HfCl$_4$ adsorbed on fluorinated bixbyite Y$_2$O$_3$(111) with 9.3 F per nm², molecular adsorption, coverage 0.52 nm⁻²; r2SCAN+rVV10 (remark: one of several forms of this termination); shortest Cl-Y bond length between adsorbate and surface: 2.83 angstrom; shortest Hf-O bond length between adsorbate and surface: 1.91 angstrom; largest change in Hf–Cl bond distance upon adsorption: 0.206 angstrom